First-principles data

otherwise H-covered 4H-SiC(0001) with bilayer steps, reaction N2(g) → N2* (addition to dangling bonds; one N atom bonds to each site) at an atom of a step's edge and a top atom bonded to it (bare C and bare Si), 2.62 nm² cell / rev-vdW-DF2//r2SCAN+rVV10 (remark: not checked against measurements) / adsorption energy before reaction (negative if bound): -0.19 eV / reaction energy (from the separated reactants to the product): 0.76 eV
clean AlAs(110) surface, reaction Zn(CH3)2(g) → ZnCH3* + CH3* (dissociative adsorption; ZnCH3 goes to the As atom and CH3 to the Al atom) at two bonded surface atoms (bare Al and bare As), in-plane supercell area 1.36 nm² / HSE06-D3(BJ)//r2SCAN+rVV10 (remark: not checked against measurements) / adsorption energy before reaction (negative if bound): -1.61 eV / reaction energy (from the separated reactants to the product): -1.73 eV
pristine GaAs(001) c(4×4)β, reaction H2S(g) → SH* + H* (dissociative adsorption) at the two atoms of one dimer (bare As and bare As), mid-block dimer, 1.28 nm² periodic cell / r2SCAN+rVV10 (remark: not checked against measurements) / adsorption energy before reaction (negative if bound): -0.21 eV / reaction energy (from the separated reactants to the product): 0.85 eV
AlN (0001) growth surface, 2×2, with N adatoms and H surface coverage, reaction In(CH3)3(g) + H* → In(CH3)2* + CH4(g) (exchange with a surface group; the molecule's C atom bonds to the surface group's H atom, and the rest of the molecule stays on the surface) at a surface N adatom, in-plane supercell area 1.00 nm² / rev-vdW-DF2//r2SCAN+rVV10 (remark: not checked against measurements) / adsorption energy before reaction (negative if bound): -0.91 eV / reaction energy (from the separated reactants to the separated products): -0.86 eV / reaction energy (from the separated reactants to the adsorbed products, before desorption): -0.98 eV / desorption energy of the gaseous product: 0.13 eV
hydroxylated α-cristobalite SiO2(101) with 4.9 single silanols per nm², reaction Zr-O-H* + HfCl4 → Zr-O-HfCl3* + HCl (next cycle's ligand exchange; following O-H* + ZrCl4 → O-ZrCl3* + HCl and then O-ZrCl3* + H2O → O-ZrCl2(OH)* + HCl and then O-ZrCl2(OH)* + H2O → O-ZrCl(OH)2* + HCl and then O-ZrCl(OH)2* + H2O → O-Zr(OH)3* + HCl; the grafted Zr is bonded to one O and one OH of the surface), in-plane supercell area 1.63 nm² / ωB97M-V//r2SCAN+rVV10 (remark: not checked against measurements) / adsorption energy before reaction (negative if bound): -2.19 eV / reaction energy (from the separated reactants to the separated products): -0.66 eV / reaction energy (from the separated reactants to the separated products, at the best site found): -0.80 eV / reaction energy (from the separated reactants to the adsorbed products, before desorption): -0.89 eV / desorption energy of the gaseous product: 0.23 eV
clean Si(001)-(2×1) with one subsurface As atom just below the reaction site, reaction GeH4(g) → GeH3* + H* (dissociative adsorption) at the two atoms of one dimer (bare Si and bare Si), in-plane supercell area 2.36 nm² / RPBE//r2SCAN+rVV10 (remark: not checked against measurements) / adsorption energy before reaction (negative if bound): 0.14 eV / reaction energy (from the separated reactants to the product): -1.60 eV
hydroxylated monoclinic HfO2(-111), with 2.3 terminal OH and 2.3 bridging OH per nm², reaction OH* + CF3COOH → O2CCF3* + H2O (surface group's replacement), 1.31 nm² cell / HSE06-D3(BJ)//r2SCAN+rVV10 (remark: not checked against measurements; a more strongly bound state lies off this path) / adsorption energy before reaction (negative if bound): -0.82 eV
Si(111), with one H on each top Si atom, etch step (*Si)GeH2F + HF(g) → *SiH + GeH2F2(g) (HF breaking the last Ge-Si back bond), 1.15 nm² cell / RPBE//r2SCAN+rVV10 (remark: not checked against measurements) / adsorption energy before reaction (negative if bound): -0.17 eV / reaction energy (from the separated reactants to the separated products): -0.38 eV / reaction energy (from the separated reactants to the adsorbed products, before desorption): -0.29 eV / desorption energy of the gaseous product: -0.09 eV
clean Si(001)-(2×1) with one subsurface Ga atom just below the reaction site, reaction SiH2Cl2(g) → SiHCl2* + H* (dissociative adsorption) at the two atoms of one dimer (bare Si and bare Si), in-plane supercell area 2.36 nm² / HSE06-D3(BJ)//r2SCAN+rVV10 (remark: not checked against measurements) / adsorption energy before reaction (negative if bound): -0.52 eV / reaction energy (from the separated reactants to the product): -2.60 eV
bare α-Al2O3(0001), ligand transfer O* + CCl4 → O-CCl3* + Cl*, which hands Cl to a top Al atom (originally bonded to 3 O), 1.37 nm² cell / HSE06-D3(BJ)//r2SCAN+rVV10 (remark: not checked against measurements) / adsorption energy before reaction (negative if bound): -0.84 eV
α-AlF3(01-12) carrying one AlF3 adspecies, ligand transfer F* + NbCl5 → Cl* + NbFCl4, which hands Cl to the added Al atom (originally bonded to 5 F), 1.92 nm² slab cell / ωB97M-V//r2SCAN+rVV10 (remark: not checked against measurements) / adsorption energy before reaction (negative if bound): -1.81 eV / reaction energy (from the separated reactants to the separated products): 0.00 eV / reaction energy (from the separated reactants to the adsorbed products, before desorption): -1.58 eV / desorption energy of the gaseous product: 1.58 eV
clean Si(001)-2×1, with one Sb atom in the nearest like top site that isn't bonded to the site, reaction BH3(g) → BH2* + H* (dissociative adsorption) at the two atoms of one dimer (bare Si and bare Si), 2.36 nm² cell / rev-vdW-DF2//r2SCAN+rVV10 (remark: not checked against measurements) / adsorption energy before reaction (negative if bound): -1.99 eV / reaction energy (from the separated reactants to the product): -1.97 eV